Calculated properties

Compound; System; Functional; Remark; Result
c-silicon; N-vacancy complex (N_Si–V_Si), net spin 1 μB at charge 0 and 0 μB at charge -1; HISS + one-dimensional multiphonon theory with HSE06 coupling; "the spin is unsure; such values missed their lab check badly, and real capture can be far faster"; direct MPE electron capture cross section at room temperature (initial charge 0) 1.1e-13 cm²
single Cu atom adsorbed on a pseudomorphic Ti bilayer on Ta(110); -; transition-state theory on r²SCAN+rVV10 with PBEsol's prefactor; "not checked against measurements; the added element's arrangement is assumed; only a scale, as the barrier is under 3 kT"; "hop frequency per pathway in the easiest direction at 250 °C 9.3e+10 s⁻¹; hop frequency per pathway in the easiest direction at 400 °C 1.8e+11 s⁻¹"
low-density a-InGaZnO4 (ρ = 5.24 g/cm³); "Ga atom (neighbours O at 1.82, 1.84, 1.87 and 1.89 Å; nearest metal Zn at 3.11 Å), defect-free, quenched sample 7"; r²SCAN; "not checked against measurements; a learned potential made the glass"; ΔE_B(Ga 1s, initial state) with respect to the pristine-film Ga average 0.08 eV
W_Si defect 0.4 Å beneath the Sc-terminated (010) surface of ScSi; axes c < a < b; r²SCAN+rVV10 on rescaled rev-vdW-DF2 geometries; "the same calculation in rev-vdW-DF2 missed its lab check on pure metals; reference state: run without spin, though it may be magnetic"; segregation energy E_seg with respect to the same type of site at a depth of 5.4 Å (negative if this site is favoured) -0.15 eV